Calculated properties

We ran r²SCAN+rVV10 on AlSiSe3 (P-31m) and found that its single-crystal elastic constant C11 is 143 GPa, its single-crystal elastic constant C12 is 36.7 GPa, its single-crystal elastic constant C13 is 7.5 GPa, its single-crystal elastic constant C33 is 32.5 GPa, its single-crystal elastic constant C44 is 6.0 GPa and its single-crystal elastic constant C15 is 2.1 GPa.
We ran r2SCAN on La2Pd3AuSn2 (P3m1) and found that its shear modulus G is 29.2 GPa, its modulus of elasticity is 78.4 GPa, its ν is 0.35, its density is 9.47 g/cm^3, its bulk modulus B is 82.8 GPa and its AU is 0.19.
When MgNi2WO6 (R3) is calculated with r²SCAN+U, the distance to the convex hull is 63 meV/atom and the density is 6.72 g/cm^3.
We ran r²SCAN shifted to the HSE06 gap on Cu2ZrTeS2 (C2/m) and found that its refractive index at 3° from [001] at a wavelength of 589 nm is 3.46, its index of refraction along b at a wavelength of 589 nm is 3.46 and its RI at 589 nm (almost normal to the bc plane) is 4.33.
When Y4COS2 (P2/m) is calculated with r2SCAN, the average QTAIM charge of Y is 1.78 e, the average QTAIM charge of C is -2.40 e, the average QTAIM charge of O is -1.58 e and the average QTAIM charge of S is -1.57 e.
When Th2PuSe3 (P-3m1) is calculated with r²SCAN+rVV10, the electronic density of states at the Fermi level N(EF) is 0.71 per eV per atom.
When Ti2GeO6 (P42/mnm) is calculated with r2SCAN, the average QTAIM charge of Ti is 2.39 e, the average QTAIM charge of Ge is 2.58 e and the average QTAIM charge of O is -1.23 e.
When Ba2Ag5Ga3 (P-4m2) is calculated with r2SCAN, the bandwidth of hyperbolic dispersion is 0.00 eV and the mean imaginary dielectric constant ε₂ due to interband transitions at wavelengths of 800 to 2500 nm is 39.